Computed values

When gold substituting for mercury (site 5 of 5) in Hg5SeTe4 (Cm, monoclinic) (1-in-15 replacement) is calculated with DFT (r2SCAN), the energy of substitution is 0.58 eV.
We ran hybrid DFT (HSE06) on indium substituting for tin in Ti4CoSn (P4/mcc, tetragonal) (1-in-4 replacement) and found that its energy of substitution is 0.50 eV.
We ran rev-vdW-DF2 on carbon substituting for nitrogen in In4NAs3 (P-4m2, tetragonal) (1-in-4 replacement) (remark: doubtful: it includes the strain energy of another functional's geometry) and found that its energy of substitution is 2.19 eV.
When cadmium substituting for magnesium (site 1 of 3) in SrMg6Ga2 (P4/mmm, tetragonal) (1-in-24 replacement) is calculated with DFT-PBEsol, the energy of substitution is -0.34 eV.
We ran DFT (r2SCAN) on iron substituting for platinum (13-fold site) in Pt2PdGe (Fmmm, orthorhombic) (1-in-16 replacement) and found that its energy of substitution is 0.52 eV.
We ran DFT-PBEsol on Ru substituting for Pt in B20 PtAl (P213) (1 in 16) and found that its energy of substitution is 1.42 eV.
We ran DFT (r2SCAN) on germanium substituting for silicon in FeAl6Si2 (P-62m, hexagonal) (1-in-6 replacement) and found that its energy of substitution is -0.06 eV.
We ran hybrid DFT (HSE06) on nitrogen substituting for carbon (site 4 of 4) in Ta2TiC3 (P-3m1, trigonal) (1-in-24 replacement) and found that its energy of substitution is -0.77 eV.
We ran hybrid DFT (HSE06) on copper substituting for silver in Ca4AuAg2 (R-3m, rhombohedral) (1-in-8 replacement) and found that its energy of substitution is 0.48 eV.
When platinum substituting for zirconium in rock-salt ZrN (Fm-3m, cubic) (1-in-27 replacement) is calculated with DFT (r2SCAN) (remark: doubtful), the energy of substitution is 5.31 eV.
We ran DFT-PBEsol on zinc substituting for nickel in LaNi2Al5 (Immm, orthorhombic) (1-in-8 replacement) and found that its energy of substitution is 1.34 eV.
When arsenic substituting for tantalum in 2H-TaS2 (1-in-8 replacement) is calculated with r²SCAN+D3(BJ), the energy of substitution is 4.66 eV.
We ran optB88-vdW on N substituting for S (next to 1 Mo and 2 Nb) in NbMo2ReS8 (Pmm2) (1 in 16) (remark: doubtful: it includes the strain energy of another functional's geometry) and found that its energy of substitution is 1.38 eV.
When cadmium substituting for gallium in AgGaSe2 (P-4m2, tetragonal) (1-in-8 replacement) is calculated with MACE-MPA-0+D3(BJ) (machine-learned potential), the energy of substitution is 0.45 eV.
We ran DFT-PBEsol on iridium substituting for cobalt in FeCoNiAl (F-43m, cubic) (1-in-8 replacement) and found that its energy of substitution is -0.17 eV.
When Ta substituting for Ca in CaCu2O3 (Pmmn) (1 in 8) is calculated with hybrid DFT (HSE06), the energy of substitution is -2.55 eV.